compound & case & functional & remark & result \\
\hline
isolated neutral Li–Bi diatomic system & lowest potential curve found, separated-atom asymptote set to zero & scalar-relativistic MP2 & not checked against measurements; lacks spin-orbit coupling, which matters here & interaction energy (2.2 Å apart) -0.605 eV; interaction energy (2.4 Å apart) -1.080 eV \\
isolated neutral In–Sb diatomic system & lowest potential curve found, separated-atom asymptote set to zero & scalar-relativistic Hartree-Fock & not checked against measurements & interaction energy (0.8 Å apart) 719.4 eV; interaction energy (0.9 Å apart) 462.3 eV; interaction energy (1 Å apart) 296.2 eV; interaction energy (1.1 Å apart) 188.5 eV; interaction energy (1.2 Å apart) 121.0 eV; interaction energy (1.3 Å apart) 78.75 eV \\
isolated neutral P–K diatomic system & lowest potential curve found, separated-atom asymptote set to zero & scalar-relativistic CCSD(T) & not checked against measurements & interaction energy (1.2 Å apart) 35.17 eV; interaction energy (1.3 Å apart) 23.23 eV; interaction energy (1.4 Å apart) 15.65 eV; interaction energy (1.5 Å apart) 10.77 eV; interaction energy (1.6 Å apart) 7.577 eV; interaction energy (1.8 Å apart) 3.927 eV \\
isolated neutral Ar–Rb diatomic system & lowest potential curve found, separated-atom asymptote set to zero & scalar-relativistic ωB97M-V & not checked against measurements & interaction energy (1.8 Å apart) 10.87 eV; interaction energy (2 Å apart) 5.676 eV; interaction energy (2.2 Å apart) 2.902 eV; interaction energy (2.4 Å apart) 1.460 eV; interaction energy (2.6 Å apart) 0.729 eV; interaction energy (2.8 Å apart) 0.368 eV \\
isolated neutral Ga–Rb diatomic system & lowest potential curve found, separated-atom asymptote set to zero & scalar-relativistic Hartree-Fock & not checked against measurements & interaction energy (2 Å apart) 4.916 eV; interaction energy (2.2 Å apart) 2.755 eV; interaction energy (2.4 Å apart) 1.502 eV; interaction energy (2.6 Å apart) 0.788 eV; interaction energy (2.8 Å apart) 0.409 eV \\
an isolated pair of neutral Mn and As atoms & lowest electronic state found, relative to the separate atoms & scalar-relativistic CCSD(T) & not checked against measurements & interaction energy (0.4 Å apart) 2656.9 eV; interaction energy (0.45 Å apart) 1839.9 eV; interaction energy (0.5 Å apart) 1314.2 eV; interaction energy (0.6 Å apart) 732.6 eV; interaction energy (0.7 Å apart) 443.8 eV; interaction energy (0.8 Å apart) 275.3 eV \\
isolated neutral N–Sb diatomic system & lowest potential curve found, separated-atom asymptote set to zero & scalar-relativistic MP2 & not checked against measurements & interaction energy (0.15 Å apart) 11640.0 eV; interaction energy (0.2 Å apart) 6759.7 eV; interaction energy (0.25 Å apart) 4189.3 eV; interaction energy (0.3 Å apart) 2749.7 eV; interaction energy (0.35 Å apart) 1906.1 eV; interaction energy (0.4 Å apart) 1378.4 eV \\
isolated neutral C–Zr diatomic system & lowest potential curve found, separated-atom asymptote set to zero & scalar-relativistic ωB97M-V & not checked against measurements & interaction energy (0.4 Å apart) 980.8 eV; interaction energy (0.45 Å apart) 709.8 eV; interaction energy (0.5 Å apart) 527.0 eV; interaction energy (0.6 Å apart) 306.7 eV; interaction energy (0.7 Å apart) 182.5 eV; interaction energy (0.8 Å apart) 107.3 eV \\
isolated neutral Ti–W diatomic system & lowest potential curve found, separated-atom asymptote set to zero & scalar-relativistic r²SCAN & not checked against measurements; r2SCAN's free Ti atom has a configuration that isn't the lowest in CCSD(T); lacks spin-orbit coupling, which matters here & interaction energy (1 Å apart) 125.1 eV; interaction energy (1.1 Å apart) 74.14 eV; interaction energy (1.2 Å apart) 43.20 eV; interaction energy (1.3 Å apart) 24.16 eV; interaction energy (1.4 Å apart) 12.61 eV; interaction energy (1.5 Å apart) 5.642 eV \\
isolated neutral Ga–Se diatomic system & lowest potential curve found, separated-atom asymptote set to zero & scalar-relativistic Hartree-Fock & not checked against measurements & interaction energy (0.6 Å apart) 937.5 eV; interaction energy (0.7 Å apart) 547.1 eV; interaction energy (0.8 Å apart) 306.7 eV; interaction energy (0.9 Å apart) 179.9 eV; interaction energy (1 Å apart) 110.3 eV; interaction energy (1.1 Å apart) 69.78 eV \\
isolated neutral Fe–Ge diatomic system & lowest potential curve found, separated-atom asymptote set to zero & scalar-relativistic Hartree-Fock & not checked against measurements & interaction energy (0.6 Å apart) 716.1 eV; interaction energy (0.7 Å apart) 432.1 eV; interaction energy (0.8 Å apart) 267.1 eV; interaction energy (0.9 Å apart) 165.8 eV; interaction energy (1 Å apart) 104.3 eV; interaction energy (1.1 Å apart) 66.54 eV \\
an isolated pair of neutral Be and Ni atoms & lowest electronic state found, relative to the separate atoms & scalar-relativistic LDA & not checked against measurements & interaction energy (1.4 Å apart) -1.358 eV; interaction energy (1.5 Å apart) -2.227 eV; interaction energy (1.6 Å apart) -2.698 eV \\